Q: What does r2SCAN+rVV10 give for NaAlTeS (space group C2/c)?
A: The V/N is 27.5 Å^3/atom.

Q: What does hybrid DFT (HSE06) give for Cu2Si2S5 (space group Cmc21)?
A: The theoretical minimum direct band gap is 3.10 eV.

Task: estimate the DFT (r2SCAN) result for MnPaU3N8 (space group I4mm).
Answer: magnetic moment 0.08 Bohr magnetons per atom

Q: What does DFT (r2SCAN) give for pyrochlore mercury pyroantimonate?
A: The V/N is 12.8 Å^3/atom.

Task: estimate the DFT (r2SCAN) result for Ti5Ag4 (space group P3m1).
Answer: K0 109 GPa

Q: What does DFT (r2SCAN) give for the (100) surface of NiFeTh3N5 (space group C2/m) (remark: on (100), next to N and Th)?
A: The dissociative adsorption barrier of gas-phase H2 (r2SCAN) is 0.2 eV, the ETS for H2 dissociation in r2SCAN is 0.20 eV and the r2SCAN final-state (FS) energy of H2 split into neighbouring adsorbates is -0.27 eV.

Task: estimate the DFT (r2SCAN) result for the monoclinic aluminum niobate (001) surface.
Answer: specific surface energy 0.89 J/m²

Task: estimate the DFT (r2SCAN) result for the (11-20) surface of NdCuO3 (space group R-3c).
Answer: specific surface energy 1.30 J/m²

Task: estimate the DFT (r2SCAN) result for MgMnAuTe6 (space group Pca21).
Answer: V/N 28.5 Å^3/atom

Q: What does HSE06, as a correction to r2SCAN+rVV10 give for the copper(I) tetracyanoborate (110) surface (space group P-43m)?
A: The HSE06 depth of the valence band maximum below the vacuum level is 8.23 eV and the depth of the HSE06 conduction band minimum below the vacuum level is 3.39 eV.

Task: estimate the DFT (r2SCAN) result for Ti3Re2NiCu3 (space group I4mm).
Answer: formation energy -0.24 eV atom⁻¹

Task: estimate the DFT (r2SCAN) result for LiRhCdSn (space group F-43m).
Answer: mass per unit volume 8.47 g/cm³, energy above the convex hull of competing phases 6 meV atom⁻¹, E_coh 3.25 eV atom⁻¹ and N(EF) 0.37 per eV per atom

Task: estimate the DFT (r2SCAN) result for W18O53 (space group P-1).
Answer: mass per unit volume 6.89 g/cm³, energy above the convex hull of competing phases 19 meV atom⁻¹, E_coh 6.44 eV atom⁻¹ and N(EF) 0.07 per eV per atom

Task: estimate the DFT (r2SCAN) result for AuBe5-type HfNi5.
Answer: highest magnetic moment on any atom 0.64 μB, magnetization 0.24 T, magnitude of the spin polarization at the Fermi level 59 % and ferromagnetic stabilization energy relative to the lowest competing magnetic order 51 meV per magnetic atom

Q: What does DFT (r2SCAN) give for Pr7In3O2 (space group Cmmm)?
A: The K0 is 66 GPa.

Q: What does DFT (r2SCAN) give for Hf2IrZn (space group Fm-3m)?
A: The V/N is 17.6 Å^3/atom.